First-principles data

We ran r²SCAN on BaGa2O(BO3)2 (R32) and found that its refractive indices for light polarised (across c) is 1.614 and its refractive indices for light polarised (along c) is 1.576. When Ba3Ru2O9 (R-3c) (at 600 K) is calculated with r²SCAN, the cubic forces at classical thermal displacements percent of harmonic is 27, the four phonon percent of heat carrying phonons scattering is 11 and the tunnelling percent of conductivity is 30.